{"formula": "diamond-cubic Ge", "sg": "Fd-3m", "case": "Cu on Ge's site, at the measured lattice, charge -2, spin 1/2, about Cs symmetry, nucleus: Ge with 4 Ge at 2.45 to 2.46 Å, 2.46 Å from the atom with the most spin, mean of 2 alike", "xc": "HSE06 hybrid DFT", "remark": "probably depends on the cell's size; sensitive to the k-mesh; the isotropic part lacks core polarization", "a_iso(⁷³Ge) [MHz]": -6.35, "⁷³Ge anisotropic hf coupling A_aniso (A∥ = A_iso + 2A_aniso) [MHz]": -1.65}